| crystal | symmetry | theory | result |
|---|---|---|---|
| Hg2Mg4SSe5 | Cm, no. 8 | HSE06 | avg. distance from Mg to its 4 NNs 2.567 angstrom |
| ordered SrCaMg0.5Cd0.5P2 | Cm, no. 8 | r2SCAN | avg. distance from Mg to its 4 NNs 2.605 angstrom; avg. distance from Cd to its 4 NNs 2.660 angstrom |
| CaMgCu4Si2Se6Te2 | Cm, no. 8 | HSE06 | avg. distance from Mg to its 4 NNs 2.705 angstrom; avg. distance from Ca to its 4 NNs 2.887 angstrom |
| Mg2ZnCd3SeSTe4 | Cm, no. 8 | r2SCAN | avg. distance from Mg to its 4 NNs 2.662 angstrom; avg. distance from Zn to its 4 NNs 2.598 angstrom |
| Mg3Zn5O8 | Pm | r2SCAN | avg. distance from Mg to its 4 NNs 1.965 angstrom |
| ordered Mg0.5Zn0.5Ga2Se3Te | C2, no. 5 | HSE06 | avg. distance from Mg to its 4 NNs 2.635 angstrom; avg. distance from Zn to its 4 NNs 2.535 angstrom |
| ordered Cd0.25Mg0.5Hg0.25S0.75Se0.25 | Amm2, no. 38 | r2SCAN | avg. distance from Mg to its 4 NNs 2.480 angstrom |
| Cd3Mg3Se5Te | Cm, no. 8 | HSE06 | avg. distance from Mg to its 4 NNs 2.628 angstrom |